Simulation summary

CsLiAm2O4 (Cmcm) by r²SCAN => resistivity times mean free path along worst axis 387 ×10⁻¹⁶ Ω m², spin polarisation of current 100 %